First-principles data

crystal; space group; method; remark; alloy formation enthalpy from the R3m parent compounds CdZnTe2 and CdZnSe2 [meV/atom]
rhombohedral CdZnTeSe; R3m, rhombohedral; DFT-LDA; doubtful: the cell and its end members may not have kept one structure; 56.71